Formula & Case & Functional & Internuclear distance of the scissile In–As bond to the leaving group [Å] \\
\hline
first intermediate of aqueous H$_2$O$_2$-driven oxidation of the In-As bond of In(OH)$_2$(H$_2$O)-AsH$_2$, an InAs cluster model & no further explicit waters, etchant at 1 mol/L, multistep oxidation; at this point: with the bond whole and no new group other than water on the metal after the oxidant has split & B3LYP-D4/C-PCM & 2.621 \\